Calculated properties

Calculations on Mn at the Σ7 (321)[-111] symmetric tilt grain boundary in fcc Cu (1.05 solute atoms per nm²) with DFT-r2SCAN (remark: this method missed its lab check) yield a ΔE$_{seg}$ of the lowest-energy segregation site vs. the most stable bulk Cu site (negative = favourable) of -0.36 eV.